Calculated properties

* PdPtNi2GeTi (P4mm): PBEsol (remark: doubtful: the average over energy may be far from the value at the Fermi level itself, and can even change the other way) density of states within about 0.4 eV of the Fermi energy 0.471 states/eV per atom
* Ba2S (P4/nmm): BEEF-vdW density of states within about 0.4 eV of the Fermi energy 0.817 states/eV per atom
* L12 Rh3Ta, Bi-for-Ta substitution, substitution level 1/8: PBEsol density of states within about 0.4 eV of the Fermi energy 0.633 states/eV per atom
* AlGaPt2Sr (I-4m2): PBEsol density of states within about 0.4 eV of the Fermi energy 0.460 states/eV per atom
* SnRh4Mg2Ge (P4/mmm): AM05 density of states within about 0.4 eV of the Fermi energy 0.447 states/eV per atom
* Ti2AlC MAX phase (P63/mmc), Mg substituting for Ti, 1 in 16: r²SCAN+SOC density of states within about 0.4 eV of the Fermi energy 0.401 states/eV per atom
* ScZrP2 (R-3m), neutral N interstitial, 52-atom cell: PBEsol density of states within about 0.4 eV of the Fermi energy 0.325 states/eV per atom
* RhNb (P4/mmm): HISS density of states within about 0.4 eV of the Fermi energy 0.711 states/eV per atom
* TaHf3C2N2 (Cmmm), neutral Hf vacancy (next to 2 C and 4 N), supercell size: 32 atoms: LDA density of states within about 0.4 eV of the Fermi energy 0.231 states/eV per atom
* MgAu8Al2 (C2/m): SCAN+rVV10 density of states within about 0.4 eV of the Fermi energy 0.231 states/eV per atom
* PbCoIrO6 (P312), neutral O vacancy, supercell size: 27 atoms: HSE06 density of states within about 0.4 eV of the Fermi energy 0.083 states/eV per atom, spin polarization P close to the Fermi level 23.13 %, highest spin magnetic moment among all atomic sites 1.145 Bohr magnetons
* CdLi2Ag2Au4 (C2/m): HSE06 density of states within about 0.4 eV of the Fermi energy 0.232 states/eV per atom, ΔE_mix vs. C2/m Au4Ag2Li3 and C2/m Au4Ag2Cd3 -10.52 meV per atom
* Mo2Ti (Fd-3m), Mn-for-Mo substitution, substitution level 1/16: HSEsol density of states within about 0.4 eV of the Fermi energy 0.429 states/eV per atom
* Pd2IrTe6 (P-31m), neutral Pd vacancy, supercell size: 27 atoms: vdW-DF-cx density of states within about 0.4 eV of the Fermi energy 0.429 states/eV per atom
* InMg7 (Fm-3m): MS-PBEl (remark: doubtful) density of states within about 0.4 eV of the Fermi energy 0.414 states/eV per atom
* AlAg2 (P2/m), Li-for-Ag substitution (next to 10 Ag and 2 Al), substitution level 1/16: PBEsol (remark: doubtful) density of states within about 0.4 eV of the Fermi energy 0.269 states/eV per atom
* NbTaCAs (P-6m2), Ga-for-As substitution (next to 6 Nb), substitution level 1/8: HSE06 density of states within about 0.4 eV of the Fermi energy 0.256 states/eV per atom
* LaPt3Cu2 (P6/mmm), neutral La-on-Cu antisite, 36-atom cell: HISS density of states within about 0.4 eV of the Fermi energy 0.353 states/eV per atom
* Pd3IrNb4Si4 (Pm), neutral interstitial C atom, supercell size: 24 atoms: PBEsol density of states within about 0.4 eV of the Fermi energy 0.532 states/eV per atom
* AlAg2Te3 (Cc), neutral Te vacancy (site 3 of 3), supercell size: 36 atoms: r2SCAN density of states within about 0.4 eV of the Fermi energy 0.413 states/eV per atom
* Ru6GeSi5 (Pmmm), neutral Ru vacancy (14-fold site), supercell size: 24 atoms: BLYP density of states within about 0.4 eV of the Fermi energy 0.285 states/eV per atom
* Bi2GaLa (P6/mmm): PBEsol density of states within about 0.4 eV of the Fermi energy 0.328 states/eV per atom
* AlCo2Si2 (P-3m1), Tl-for-Al substitution, substitution level 1/6: AM05 density of states within about 0.4 eV of the Fermi energy 0.344 states/eV per atom
* Sc2YMgO (P4/mmm), neutral O vacancy, supercell size: 30 atoms: HSE06 density of states within about 0.4 eV of the Fermi energy 0.607 states/eV per atom